MACE-MPA-0 (machine-learned potential) predicts that ordered Ba0.5Ca0.5MgZn (space group Amm2) (remark: without LO-TO splitting) has a highest phonon wavenumber at q = 0 (without LO–TO splitting) of 241 cm-1.
PET-OMat-S+D3(BJ) (machine-learned potential) predicts that B2InS6Sc (space group R-3) (remark: without LO-TO splitting) has a highest phonon wavenumber at q = 0 (without LO–TO splitting) of 836 cm-1.
PBEsol gives W2MoSi6 (space group C222) (+1.5% biaxial strain in the (001) plane, other dimensions held) (remark: without LO-TO splitting) a highest phonon wavenumber at q = 0 (without LO–TO splitting) of 410 cm-1.
PBEsol predicts that barium titanium tin oxide (BaTi2SnO6) (space group P4/mmm) (remark: without LO-TO splitting) has a highest phonon wavenumber at q = 0 (without LO–TO splitting) of 699 cm-1.
PBEsol gives CuAlTi2O6 (space group R3) (+2.4% biaxial strain in the (0001) plane, other dimensions held) (remark: without LO-TO splitting) a highest phonon wavenumber at q = 0 (without LO–TO splitting) of 663 cm-1.
PBEsol gives MgAgZn2 intermetallic (space group Fm-3m) (at 4 GPa) (remark: without LO-TO splitting) a highest phonon wavenumber at q = 0 (without LO–TO splitting) of 265 cm-1.
MACE-MPA-0 (machine-learned potential) predicts that KNa7B4O10 (space group P1) (remark: without LO-TO splitting) has a highest phonon wavenumber at q = 0 (without LO–TO splitting) of 1301 cm-1.
LDA gives W2Pt intermetallic (space group Fm-3m) (remark: without LO-TO splitting) a highest phonon wavenumber at q = 0 (without LO–TO splitting) of 139 cm-1.
WC gives magnesium lead sulfide (MgPbS2) (space group R3m) (remark: without LO-TO splitting) a highest phonon wavenumber at q = 0 (without LO–TO splitting) of 323 cm-1.
PBE+D3 predicts that SnSiO4 (space group Cmmm) (+3% biaxial strain in the (001) plane) (remark: without LO-TO splitting) has a highest phonon wavenumber at q = 0 (without LO–TO splitting) of 746 cm-1.
MACE-MPA-0 (machine-learned potential) gives N2OSnTi2 (space group I4mm) (remark: without LO-TO splitting) a highest phonon wavenumber at q = 0 (without LO–TO splitting) of 608 cm-1.
LDA predicts that ordered ZnSe0.5Te0.5 (space group P3m1) (remark: without LO-TO splitting) has a highest phonon wavenumber at q = 0 (without LO–TO splitting) of 222 cm-1.
PET-MAD-S 1.6 (machine-learned potential) predicts that Zn4Se3Te (space group Cm) (remark: without LO-TO splitting) has a highest phonon wavenumber at q = 0 (without LO–TO splitting) of 212 cm-1.
rev-vdW-DF2 predicts that N2SiZn (space group P-6m2) (remark: without LO-TO splitting) has a highest phonon wavenumber at q = 0 (without LO–TO splitting) of 687 cm-1.
PET-MAD-S 1.6+D3(BJ) (machine-learned potential) predicts that wurtzite CdSe (remark: without LO-TO splitting) has a highest phonon wavenumber at q = 0 (without LO–TO splitting) of 189 cm-1.
SevenNet-0 (machine-learned potential) predicts that Ta3W4Ag intermetallic (space group Pm) (remark: without LO-TO splitting) has a highest phonon wavenumber at q = 0 (without LO–TO splitting) of 198 cm-1.